{"compound": "a shorted capacitor of wurtzite Al0.67Sc0.33N (0001) between Pt(111) electrodes", "system": "12 cation planes thick, ordered alloy with zigzag chains of the rarer cation, fcc Pt strained to fit the film, abrupt single-domain model", "method": "PBEsol on r2SCAN+rVV10 geometries", "remark": "the same calculation in HSE06 missed its lab check", "Φn (P pointing away from the interface) [eV]": 1.54, "n-type Schottky barrier with polarisation pointing towards the interface [eV]": 1.85, "Schottky barrier for holes ΦBp (P away from the contact) [eV]": 1.29, "hole barrier height for polarization directed toward the interface [eV]": 0.98}